First-principles data

Hf4AlSnC2 (space group P-6m2) by PET-OMAD-S (machine-learned potential) -> E_f -0.8 eV atom⁻¹
Mn2CoZn (space group P4mm), +1.5% biaxial strain in the (100) plane, other dimensions held by PBEsol (remark: without LO-TO splitting) -> ω_max(Γ) 274 cm⁻¹
PdCo8 (space group I4/mmm), +1% biaxial strain in the (001) plane by HSEsol -> calculated VBM–CBM gap 0.0 eV
MgO2 (space group Pnnm) by HSE06 -> highest Gamma-point phonon wavenumber of the calculated cell 1000 cm⁻¹
Sr2AuSb (space group Fm-3m) by PBEsol -> average volume per atom 29 Å^3/atom
ordered In0.25Ga0.75P0.75As0.25 (space group R3m), -1.5% biaxial strain in the (0001) plane by GFN1-xTB (tight binding) -> frequency of the lowest Γ-point optical mode (negative values denote imaginary frequencies) 32.56 cm⁻¹
SiH3I (space group Pmn21), at 1.5 GPa by CHGNet 0.3.0+D3(BJ) (machine-learned potential) -> frequency of the lowest Γ-point optical mode (negative values denote imaginary frequencies) 43.86 cm⁻¹
Cd5MgSSe5 (space group R3) by r²SCAN -> m_e* 0.13 m_0